Computed values

gas-phase reaction Ta(NH₂)₃Cl₂ + NH₃ → Ta(NH₂)₄Cl + HCl by transition-state theory with Eckart tunneling on CCSD(T)//ωB97X-D3(BJ) (remark: the same calculation in ωB97M-V missed its lab check on rates; its basis overbinds saddles with such heavy atoms, so the barrier is probably too low) => log10(k∞/cm³ molecule⁻¹ s⁻¹) at 100 °C -19.8, log10(k∞/cm³ molecule⁻¹ s⁻¹) at 200 °C -18.5, log10(k∞/cm³ molecule⁻¹ s⁻¹) at 300 °C -17.6, log10(k∞/cm³ molecule⁻¹ s⁻¹) at 400 °C -16.9
cubic (zinc-blende) ZnS(110) with H₂S adsorbed two-thirds molecularly and one-third dissociatively as SH and H, at one molecule per surface Zn site, band of the S-H stretch of weakly hydrogen-bonded SH2 bonded to Zn (the 3rd highest in wavenumber of 4 such; one mode per cell), cell area 1.2 nm² by PBEsol (remark: not checked against measurements) => integrated IR absorption intensity per cell, polarised along the surface normal 35 km/mol
amorphous InGaZnO₄ surface with 6.9 OH groups per nm², band of the Zn-C stretch of CH2 bonded to C and Zn (mixed with the Ga-O stretch of O bonded to Ga, In and Zn; one mode per cell) at the reacting site after the step O-H* + ZnEt2 → O-ZnEt* + C2H6, cell area 1.2 nm² by PBEsol (remark: not checked against measurements; one small patch, and a learned potential made the glass; the product may have lower forms; rough, from few k-points) => in-plane IR intensity per cell (x + y) 50 km/mol
m-phase Hf₀.₅Zr₀.₅O₂ (P21/c) with a tin content of 6.25% of all cations, epitaxially strained to the (111) plane of the polar phase at -2% biaxial strain, in its own lowest-energy orientation, single Hf₁₅Zr₁₅Sn₂O₆₄ SQS by r2SCAN (remark: not checked against measurements; the monoclinic phase is strongly distorted) => film energy relative to the polar orthorhombic phase (Pca2_1) film -18.5 meV per formula unit